Calculated properties

Task: estimate the HSE06 result for Ni substituting for Pd in Ca4PdAg (P4/mcc) (1 in 4).
Answer: mean density of states in a window of roughly ±0.4 eV centred on E_F 0.573 states/eV per atom

Q: What does AK13 give for hexagonal gallium(III) sulfide (P61)?
A: The computed largest spacing between adjacent energy levels near the Fermi level is 3.031 eV and the computed energy gap between occupied and unoccupied states is 3.031 eV.
In the lab, Ga2S3 (Cc) shows a band gap of 3.2 eV.

Task: estimate the LDA result for substitutional Li on the Mg site in B2Co2Mg (I4/mmm) (1/5 substitution).
Answer: mean density of states in a window of roughly ±0.4 eV centred on E_F 0.435 states/eV per atom

Task: estimate the r2SCAN+rVV10 result for Mg substituting for Cr (12-fold site) in Cr (Pm-3n) (6.25% Mg).
Answer: mean density of states in a window of roughly ±0.4 eV centred on E_F 0.852 states/eV per atom

Q: What does r2SCAN give for substitutional Zr on the Hf site in ordered HfAs0.5P0.5 (R-3m) (1/32 substitution)?
A: The substitution energy is -0.4 eV.

Task: estimate the HSE06 result for ordered GaP0.6Sb0.4 (Imm2).
Answer: computed E_g^dir 0.936 eV

Task: estimate the r2SCAN result for C3Nb4V2 (P31m).
Answer: mean density of states in a window of roughly ±0.2 eV centred on E_F 0.406 states/eV per atom

Q: What does PBEsol give for substitutional Li on the Mo site in Cr3Si-type AlMo3 (1/24 substitution)?
A: The substitution energy is 2.1 eV.